Computed values

| formula | system | method | remark | result |
|---|---|---|---|---|
| substitutional nitrogen (N_O) near the interface in an amorphous Al₂O₃-on-InGaZnO₄ stack, both layers amorphous | 2.7 Å into the a-Al₂O₃ from interface 1 | HSE06 | one site in one model; one charge is only metastable; includes a wider rearrangement of the stack; an unsure charge correction; its depth differs with its charge; this method missed its lab check | transition level above valence band of amorphous InGaZnO4 (+4/+3) 2.71 eV |
| substitutional carbon (C_O) near the interface in an amorphous SiO₂-on-InGaZnO₄ stack, both layers amorphous | 1.7 Å into the a-InGaZnO₄ from interface 1 | TASK | one site in one model; the glass itself may hold the carrier; includes a wider rearrangement of the stack; the same calculation in HSE06 missed its lab check | transition level above valence band of amorphous InGaZnO4 (+2/-1) 1.99 eV |